DFT results

Zr$_3$ScN$_4$ (space group Pm$\bar{3}$m, No. 221), C on the N site (next to 2 Sc and 4 Zr), 1 in 16
functional: SevenNet-l3i5 (machine-learned potential)
substitutional energy: 1.64 eV

Mo$_3$InSe$_3$ (space group P6$_3$/m, No. 176), Ga on the In site, 1 in 4
functional: RPBE
remark: doubtful: it includes the strain energy of another functional's geometry
substitutional energy: 0.37 eV

InAlN2 (space group R3m), C substituting for N (next to 1 Al and 3 In), 1 in 14
functional: r²SCAN
substitutional energy: 3.84 eV

ordered Ga$_{0.5}$Al$_{0.5}$N (space group R3m, No. 160), C on the N site (next to 1 Al and 3 Ga), 1 in 14
functional: PBE
substitutional energy: 3.81 eV

ZrO2 (space group P42/nmc), Nb substituting for Zr, 1 in 8
functional: r²SCAN
substitutional energy: 3.32 eV

Tl$_3$SbS$_3$ (space group R3m, No. 160), P on the S site, 1 in 12
functional: PBE
remark: doubtful: it includes the strain energy of another functional's geometry
substitutional energy: 1.99 eV

LiOH (space group P4/nmm, No. 129), Pd on the Li site, under -1% of biaxial strain in the (001) plane, 1 in 8
functional: PBE
remark: doubtful: it includes the strain energy of another functional's geometry
substitutional energy: 5.22 eV

Mg$_2$CdZnS$_4$ (space group I$\bar{4}$2m, No. 121), Cu on the Zn site, under +1.2% of biaxial strain in the (001) plane, 1 in 4
functional: SevenNet-0 (machine-learned potential)
substitutional energy: 1.60 eV

Cu$_2$ZnO$_4$ (space group Fddd, No. 70), Ag on the Cu site, 1 in 8
functional: PBE
remark: doubtful
substitutional energy: 1.37 eV

WMoS2Te2 (space group P3m1), V substituting for W, 1 in 4
functional: optB88-vdW
remark: doubtful: it includes the strain energy of another functional's geometry
substitutional energy: -0.61 eV

TaNbO$_5$ (space group Pmc2$_1$, No. 26), F on the O site (next to 1 Nb and 2 Ta), 1 in 20
functional: PBEsol
substitutional energy: -0.03 eV

Ti$_2$CN (space group I4$_1$/amd, No. 141), O on the N site, 1 in 8
functional: PBEsol
remark: doubtful: it includes the strain energy of another functional's geometry
substitutional energy: -1.52 eV

CuZnO$_2$ (space group P3m1, No. 156), N on the O site (site 3 of 6), 1 in 18
functional: vdW-DF2
remark: doubtful: it includes the strain energy of another functional's geometry
substitutional energy: 4.04 eV

chlorargyrite (AgCl), Se on the Cl site, 1 in 16
functional: PBE
substitutional energy: 1.16 eV

Ta$_3$WN$_4$ (space group P$\bar{6}$m2, No. 187), vanadium on the Ta site (site 2 of 2), 1 in 12
functional: PBEsol
substitutional energy: -0.02 eV

B3 ZnO, Hg on the Zn site, 1 in 16
functional: LDA
remark: doubtful: it includes the strain energy of another functional's geometry
substitutional energy: 2.70 eV